Within PBEsol+DMFT, Ni substituting for Si in MgSiO3 post-perovskite [Cmcm] (1 in 6) is found to have a largest paramagnetic-state d-shell local moment at long times of 0.020 μ_B and a maximum equal-time d-shell moment of 1.165 μ_B.

The (100) surface of CsVSe2 [C2/c] (d_slab = 10.5 Å) was studied in PBEsol+DMFT, where its largest paramagnetic-state d-shell local moment at long times equals 1.669 μ_B, its maximum equal-time d-shell moment equals 2.318 μ_B and its ratio of the quasiparticle effective mass to the band mass equals 3.334.

Au on the Ni site (Au_Ni) (next to 9 Ni and 3 Pt) in Pt3Ni5 [C2/m] (1 out of 15) was studied in PBEsol+DMFT, where its largest paramagnetic-state d-shell local moment at long times equals 0.470 μ_B and its maximum equal-time d-shell moment equals 1.057 μ_B.

CoPt3Ni2 [C2/m] was studied in PBEsol+DMFT, where its largest paramagnetic-state d-shell local moment at long times equals 1.165 μ_B, its maximum equal-time d-shell moment equals 1.754 μ_B and its ratio of the quasiparticle effective mass to the band mass equals 2.075.

Ti2WAl [P4/mmm] was studied in PBEsol+DMFT, where its largest paramagnetic-state d-shell local moment at long times equals 0.076 μ_B, its maximum equal-time d-shell moment equals 1.612 μ_B and its ratio of the quasiparticle effective mass to the band mass equals 1.093.

Within PBEsol+DMFT, FeCo3Pt2Ni6 [Immm] is found to have a largest paramagnetic-state d-shell local moment at long times of 2.553 μ_B and a maximum equal-time d-shell moment of 2.780 μ_B.

MnCoP6 [C2/m] was studied in PBEsol+DMFT, where its largest paramagnetic-state d-shell local moment at long times equals 1.968 μ_B and its maximum equal-time d-shell moment equals 2.469 μ_B.

Within PBEsol+DMFT, the (110) surface of Mn2Au3Al [P4mm] (d_slab = 7.1 Å) is found to have a largest paramagnetic-state d-shell local moment at long times of 3.958 μ_B and a maximum equal-time d-shell moment of 4.036 μ_B.

In on the Si site (In_Si) in Fe2Si (diiron silicide) [P-3m1] (1 out of 12) was studied in PBEsol+DMFT, where its largest paramagnetic-state d-shell local moment at long times equals 2.322 μ_B and its maximum equal-time d-shell moment equals 2.591 μ_B.

Within PBEsol+DMFT, the (001) surface of wolframite-type nickel molybdate [P2/c] (d_slab = 7.3 Å) (remark: not the ground state) is found to have a largest paramagnetic-state d-shell local moment at long times of 1.824 μ_B and a maximum equal-time d-shell moment of 1.880 μ_B.

Within PBEsol+DMFT, CoPt2Ni2 [R3m] is found to have a largest paramagnetic-state d-shell local moment at long times of 1.382 μ_B, a maximum equal-time d-shell moment of 1.838 μ_B and a ratio of the quasiparticle effective mass to the band mass of 2.688.

Within PBEsol+DMFT, a neutral Cu vacancy (V_Cu) in Cu6NbO8 [Fm-3m] (supercell of 30 atoms) is found to have a largest paramagnetic-state d-shell local moment at long times of 0.821 μ_B and a maximum equal-time d-shell moment of 0.933 μ_B.